Ga3Al2As4Sb (R3m) by DFT-r2SCAN → cell volume per atom 24.0 Å³ per atom